{"compound": "boron diffusion in the W lattice", "method": "DFT-r2SCAN", "remark": "this method missed its lab check", "E(substitutional B) − E(most stable B state there) [eV]": 0.60, "energy of interstitial B above the most favourable B configuration there [eV]": 0.00}